DFT results

cyclo-C(CHCH3)CHCHCHCH adsorbed on Rh(100) by RPBE//rev-vdW-DF2 (remark: the same calculation in rev-vdW-DF2 missed its lab check on binding energies) -> Gibbs free energy change on adsorption (harmonic) at 200 °C and 10 Pa -0.66 eV, Gibbs free energy change on adsorption (harmonic) at 300 °C and 10 Pa -0.36 eV, Gibbs free energy change on adsorption (harmonic) at 400 °C and 10 Pa -0.06 eV